First-principles data

Within rSCAN, tantalum at the zirconium position in trigonal ZrTiVN₃ (P3m1, trigonal) (substitution level 1/4) (remark: doubtful: the cells may differ in a second way, such as a distortion that only some of them made, so their differences needn't come from the stated change) is found to have an average DOS within approximately ±0.4 eV of the Fermi level of 0.452 states/eV per atom.
Within DFT-PBEsol, cubic Rb₂KCoH₆ (110) (Fm3̄m, cubic) (5.9 Å slab) is found to have a conduction band minimum below the vacuum level of 1.31 eV.
hexagonal Zr₄AlC₂Sb (112̄0) (P6̄m2, hexagonal) (8.3 Å slab) was studied in hybrid DFT (HSE06), where its average DOS within approximately ±0.2 eV of the Fermi level equals 0.375 states/eV per atom.
Within MACE-MPA-0 (machine-learned potential), trigonal MoCo₃Si₅ (112̄0) (P3m1, trigonal) (7.5 Å slab) is found to have a surface energy σ of 1.76 J/m^2.
monoclinic BaLaF₅ (C2/c, monoclinic) was studied in HSE03, where its calculated largest energy gap near the Fermi level equals 8.980 eV and its calculated energy of the lowest unoccupied state relative to the highest occupied state equals 8.980 eV.
orthorhombic Ti₂GaSi₃ (Amm2, orthorhombic) was studied in PET-OMAD-S (machine-learned potential), where its min. optical phonon freq. at Γ (imag. as negative) equals 139.2 cm^-1.
hexagonal Nb₆FeAs₂ (P6̄2m, hexagonal) was studied in DFT (r2SCAN), where its formation energy equals -0.39 eV/atom.
Niobium at the scandium position (site 1 of 3) in hexagonal Sc₇P₃ (P6₃mc, hexagonal) (substitution level 1/28) was studied in DFT-PBEsol, where its average DOS within approximately ±0.4 eV of the Fermi level equals 0.953 states/eV per atom.
tetragonal SrAgIn₂Sn (100) (I4mm, tetragonal) (6.9 Å slab) was studied in hybrid DFT (HSE06) (remark: doubtful: it includes the strain energy of another functional's geometry), where its surface energy σ equals 0.60 J/m^2.
Within hybrid DFT (HSE06), tetragonal FeNiZn₂ (P4/mmm, tetragonal) is found to have a magnetic moment of 0.65 μB per atom.
Niobium at the titanium position in hexagonal TiIr₃ (P6₃/mmc, hexagonal) (substitution level 1/6) was studied in PET-OMat-S (machine-learned potential), where its energy of substitution equals 0.31 eV.
tetragonal BaMnNiP₂ (I4̄m2, tetragonal) was studied in hybrid DFT (HSE06), where its V/N equals 17.8 A^3/atom.
Within DFT (r2SCAN), trigonal Hf₆Si₂P (P31m, trigonal) is found to have an a of 7.206 Å and a c of 3.692 Å.
Within DD-r2SCANH+SOC, neutral antisite aluminum on the gallium sublattice (6-fold site) in tetragonal InGa₂Al₂N₅ (I4mm, tetragonal) (50-atom supercell) is found to have a calculated largest energy gap near the Fermi level of 2.047 eV and a calculated energy of the lowest unoccupied state relative to the highest occupied state of 2.047 eV.
Within vdW-DF-cx, Sn4Bi2P (R-3m) is found to have a bulk modulus B0 of 47 GPa.
Bismuth at the tellurium position (site 2 of 3) in trigonal Hf₂NbS₃Te₃ (P3m1, trigonal) (substitution level 1/12) was studied in rVV10, where its average DOS within approximately ±0.4 eV of the Fermi level equals 0.477 states/eV per atom.
Within DFT-PBEsol, orthorhombic Ta₂NbW₆Al₃ (Immm, orthorhombic) is found to have a V/N of 15.8 A^3/atom.
A neutral vacant nitrogen site in tetragonal CrNiN₂ (I4̄2d, tetragonal) (32-atom supercell) was studied in AM05, where its average DOS within approximately ±0.4 eV of the Fermi level equals 0.659 states/eV per atom, its spin polarisation near the Fermi level equals 13.32 %, its M_tot per cell equals 2.777 μ_B and its maximum atom-resolved spin moment equals 1.074 μ_B.
Within BLYP, rhombohedral ScBiRu₂O₆ (R3, rhombohedral) (remark: doubtful: the average over energy may be far from the value at the Fermi level itself, and can even change the other way) is found to have an average DOS within approximately ±0.4 eV of the Fermi level of 0.673 states/eV per atom.
monoclinic CuAgAu₂In₂Al₂Te₈ (C2, monoclinic) was studied in hybrid DFT (HSE06), where its mean bond length at the Cu site for 4-fold coordination equals 2.618 Å and its mean bond length at the Ag site for 4-fold coordination equals 2.763 Å.
Y4C5 (Pbam) was studied in DFT (LDA), where its average DOS within approximately ±0.4 eV of the Fermi level equals 0.372 states/eV per atom.
Within DFT (r2SCAN), monoclinic gallium(I) tetrachloroaluminate (GaAlCl₄) (P2₁/c, monoclinic) is found to have a formation energy of -1.47 eV/atom.
Within PET-OMat-S (machine-learned potential), a neutral vacant hydrogen site (site 2 of 4) in α′-aluminium hydride (Al-rich limit, 72-atom supercell) is found to have a defect formation enthalpy ΔHf of 0.88 eV.
tetragonal HfAlC₂ (110) (P4/mmm, tetragonal) (6.8 Å slab) was studied in PET-OMat-S (machine-learned potential), where its surface energy σ equals 1.16 J/m^2.